Simulation summary

orthorhombic barium orthosilicate(001) (Pnma), Ba-terminated, with 2 O beneath, from the bulk band edges | HSE | electron affinity: -1.4 eV